DFT results

gas-phase reaction Ga(tBu)Cl2 → GaHCl2 + Me2C=CH2
functional: ωB97M(2)//PBE0-D3(BJ)
remark: the same calculation in ωB97M-V missed its lab check
ΔH^‡(298 K), single step: 198.9 kJ/mol

gas-phase reaction VO(NMe2)3 → V(O)H(NMe2)2 + MeN=CH2
functional: r²SCAN-D4//PBE0-D3(BJ)
remark: not checked against measurements
ΔH^‡(298 K), single step: 207.7 kJ/mol

gas-phase reaction Ti(OMe)4 + H2S → Ti(OMe)3(SH) + MeOH
functional: CCSD(T)//PBE0-D3(BJ)
remark: not checked against measurements; the saddle lies below the separated products; the barrier from the reactants' complex may be much higher
enthalpy of activation, ΔH‡, at T = 298 K for a single step, with separated reactants as the zero of enthalpy: 25.9 kJ/mol

gas-phase reaction GeH3(OMe) → GeH2 + MeOH
functional: CCSD(T)//PBE0-D3(BJ)
remark: not checked against measurements
ΔH^‡(298 K), single step: 232.9 kJ/mol